DFT results

Crystal, Space group, Functional, Elastic constant C33 [GPa], Elastic constant C44 [GPa], Poisson's ratio (Hill average), Longitudinal speed of sound in a polycrystal [km/s], Transverse speed of sound in a polycrystal [km/s], Elastic Debye temperature [K]
ZrHf₂N, P4/nmm, r2SCAN, 197.4, 97.76, 0.249, 4.877, 2.818, 359.3
KIrSe2, R-3m, HSE06, 72.45, 28.50, 0.262, 3.969, 2.255, 262.9
Ta2W3Ti2, R-3m, PBEsol, 321.3, 63.12, 0.356, 4.597, 2.173, 288.0
GaTlF6, R-3, PBEsol, 75.71, 42.23, 0.174, 3.172, 1.992, 274.1